RbInS2 (I-42d) | LDA (remark: doubtful: it includes the strain energy of another functional's geometry) | formation energy per atom -1.1 eV per atom
NiPS3 (C2/m) | PBE+D2 (remark: doubtful: it includes the strain energy of another functional's geometry) | formation energy per atom -0.3 eV per atom
BaHfS3 (I4/mcm) | r²SCAN (remark: doubtful: it includes the strain energy of another functional's geometry) | formation energy per atom -2.2 eV per atom
Mg2YVO6 (Cc) | PBE | formation energy per atom -2.7 eV per atom
LaLuTaNbO8 (P2) | MS2 (remark: doubtful: it includes the strain energy of another functional's geometry) | formation energy per atom -3.3 eV per atom
YSc2AlN4 (P2/m) | PET-MAD-S 1.6+D3(BJ) (machine-learned potential) | formation energy per atom -1.9 eV per atom
RhCu (P-6m2) | PET-OMat-S (machine-learned potential) | formation energy per atom 0.1 eV per atom
PbSi5C6 (P3m1) | r²SCAN+D3(BJ) (remark: doubtful: it includes the strain energy of another functional's geometry) | formation energy per atom 0.1 eV per atom
Bi3SbSe3Te3 (R3m) | rev-vdW-DF2 (remark: doubtful: it includes the strain energy of another functional's geometry) | formation energy per atom -0.3 eV per atom
Nb2W2Mo3 (R3m) | r²SCAN+rVV10 (remark: doubtful: it includes the strain energy of another functional's geometry) | formation energy per atom 0.4 eV per atom
Au2In (P63/mmc) | PBEsol | formation energy per atom -0.1 eV per atom
PtAgCu3 (R3m) | PBE | formation energy per atom 0.0 eV per atom
ordered Sn0.5Si0.5C2 (P3m1) | AM05 (remark: doubtful: it includes the strain energy of another functional's geometry) | formation energy per atom 0.9 eV per atom
ordered Ba0.5Sr0.5Hf0.5Zr0.5O3 (P42/mmc) | r²SCAN+D3(BJ)-ATM | formation energy per atom -3.6 eV per atom
In2Ga2SSe3 (R3m) | PET-OMAD-S+D3(BJ) (machine-learned potential) | formation energy per atom -0.5 eV per atom
ordered Sr0.5Ca0.5PbO3 (P4/mmm) | LDA (remark: doubtful: it includes the strain energy of another functional's geometry) | formation energy per atom -1.8 eV per atom
HfMoCN (R3m) | revPBE (remark: doubtful: it includes the strain energy of another functional's geometry) | formation energy per atom -0.8 eV per atom
Ru2CoNiAl4 (R-3m) | LDA | formation energy per atom -0.7 eV per atom
IrCu4Al7 (Pmmm) | MACE-MPA-0 (machine-learned potential) | formation energy per atom -0.2 eV per atom
CuGa5Se8 (F-43m) | r²SCAN | formation energy per atom -0.5 eV per atom
ordered Ba0.5Ca0.5TaO3 (I-42m) | r²SCAN (remark: doubtful: it includes the strain energy of another functional's geometry) | formation energy per atom -3.1 eV per atom
Ag2Cr3NbO8 (R-3m) | PBE+U | formation energy per atom -2.0 eV per atom
Si2CO6 (C2) | PBE | formation energy per atom -2.1 eV per atom
LaBiSc2O6 (P4/mmm) | LAK (remark: doubtful: it includes the strain energy of another functional's geometry) | formation energy per atom -3.0 eV per atom
Li6SbBi (P-6m2) | PET-MAD-S 1.6 (machine-learned potential) | formation energy per atom -0.7 eV per atom
ordered Rb0.5Na0.5BiO2 (C2) | PBE+D4 (remark: doubtful: it relaxed to a cell whose proportions differ from the given one's by over 8%) | formation energy per atom -1.3 eV per atom
ordered Rb0.5K0.5SbO3 (P4/mmm) | PBEsol | formation energy per atom -1.6 eV per atom
cubic PbZrO3 (Pm-3m), started as Pmmm | r²SCAN | formation energy per atom -2.7 eV per atom
Ca2ZrSnO6 (P4/mmm) | r²SCAN (remark: doubtful: it includes the strain energy of another functional's geometry) | formation energy per atom -2.9 eV per atom
IrCo2NiGe4 (P4/mmm) | PET-OMat-S (machine-learned potential) | formation energy per atom 0.0 eV per atom
Ru3Co (Pmm2) | PBE (remark: doubtful: it includes the strain energy of another functional's geometry) | formation energy per atom 0.1 eV per atom
TiSi2 (I4/mmm) | PBEsol | formation energy per atom -0.5 eV per atom; vs measured: TiSi2 (orthorhombic, Fddd): formation enthalpy = -42.9 kcal/mol